Simulation summary

| Crystal | Symmetry | System | Method | Surface energy σ [J/m^2] |
|---|---|---|---|---|
| Y2RuO6 | #14 | (10-4) slab | r²SCAN | 0.73 |
| LaGdO2 | R-3m | (10-17) surface | r²SCAN | 1.06 |